DFT results

[r2SCAN+rVV10] the (-111) surface of monoclinic (P21/c) Hf0.5Zr0.5O2, bare, lowest termination found (remark: not checked against measurements): surface energy = 1.43 J/m²
[r2SCAN+rVV10] (110) surface of cubic (fluorite, Fm-3m) CeO2, with water at a chemical potential of -1.0 eV from a free molecule's energy at 0 K, lowest termination found (remark: this method missed its lab check): surface energy = 1.30 J/m²
[r2SCAN+rVV10] (110) surface of rock salt (Fm-3m) MgO, with water at a chemical potential of -1.0 eV from a free molecule's energy at 0 K, lowest termination found (remark: this method missed its lab check): surface energy = 0.94 J/m²
[r2SCAN+rVV10] (210) surface of antipolar orthorhombic (Pbca) ZrO2, long axis a, with water at a chemical potential of -1.5 eV from a free molecule's energy at 0 K, lowest termination found (remark: not checked against measurements): surface energy = 1.87 J/m², water coverage = 0 H2O per nm²
[r2SCAN+rVV10] (111) surface of brookite (Pbca) TiO2, long axis a, with water at a chemical potential of -1.5 eV from a free molecule's energy at 0 K, lowest termination found (remark: not checked against measurements): surface energy = 1.22 J/m², water coverage = 0 H2O per nm²
[r2SCAN+rVV10] the (11-20) surface of α (corundum, R-3c) Al2O3, with water at a chemical potential of -1.0 eV from a free molecule's energy at 0 K, lowest termination found (remark: this method missed its lab check): surface energy = 1.31 J/m²
[r2SCAN+rVV10] (110) surface of non-polar orthorhombic (Pbcn) HfO2, with water at a chemical potential of -1.5 eV from a free molecule's energy at 0 K, lowest termination found (remark: this method missed its lab check): surface energy = 1.30 J/m²
[r2SCAN+rVV10] (110) surface of α-PbO2-type (Pbcn) SnO2, bare, lowest termination found (remark: not checked against measurements): surface energy = 1.72 J/m²